r2SCAN meta-GGA predicts that a Zn atom (with a share of the trapped electrons; neighbours O at 1.91, 1.94 and 2.07 Å; nearest metal In at 2.66 Å; 1.99 Å from the defect) at an O vacancy holding one H (charge -1; as H on metal; the missing O was bonded to 1 In and 3 Zn; nearest metals In at 1.6 Å, In at 1.8 Å, Zn at 2.0 Å, Zn at 3.6 Å and In at 3.9 Å) in a-InGaZnO4 model prepared by cooling at 270 K/ps (remark: a learned potential made the glass; metals trap two of the electrons, and in HSE06 such forms are almost never as stable as charge +1; includes a lasting rearrangement of the glass) has a defect-induced increase in the s-electron population of the atom's sphere of 0.04.

r2SCAN meta-GGA predicts that an In atom (with a share of the trapped electrons; neighbours O at 2.12, 2.19, 2.26 and 2.32 Å; nearest metal Ga at 2.67 Å; 1.79 Å from the defect) at an O vacancy (charge 0; the missing O was bonded to 3 In and 1 Ga; nearest metals In at 1.8 Å, Ga at 1.9 Å, In at 2.6 Å, In at 3.4 Å and In at 3.6 Å) in amorphous In-Ga-Zn oxide (In:Ga:Zn = 2:1:1) (remark: a learned potential made the glass) has a defect-induced increase in the s-electron population of the atom's sphere of 0.10.

r2SCAN meta-GGA gives an In atom (with a share of the trapped electrons; neighbours O at 2.14, 2.20, 2.27 and 2.35 Å; nearest metal Zn at 2.58 Å; 3.4 Å from the defect) at an O vacancy holding one H (charge -1; as H on metal; the missing O was bonded to 1 In, 1 Ga and 1 Zn; nearest metals Ga at 2.1 Å, Zn at 2.3 Å, Zn at 3.1 Å, In at 3.4 Å and Zn at 3.5 Å) in amorphous mixed oxide of indium, gallium and zinc in the atomic proportions 1:3:6 (remark: a learned potential made the glass; it may ionize in a larger cell; metals trap two of the electrons, and in HSE06 such forms are almost never as stable as charge +1) a defect-induced increase in the s-electron population of the atom's sphere of 0.21.

r2SCAN meta-GGA predicts that an In atom (with a share of the trapped electrons; neighbours O at 2.09, 2.11, 2.16 and 2.30 Å; nearest metal In at 2.80 Å; 2.07 Å from the defect) at an O vacancy holding one H (charge -1; as H on metal; the missing O was bonded to 2 In and 1 Zn; nearest metals In at 1.7 Å, In at 2.1 Å, Zn at 2.1 Å, In at 3.4 Å and In at 3.5 Å) in amorphous mixed oxide of indium, gallium and zinc in the atomic proportions 4:2:3 (remark: a learned potential made the glass; metals trap two of the electrons, and in HSE06 such forms are almost never as stable as charge +1) has a defect-induced increase in the s-electron population of the atom's sphere of 0.07.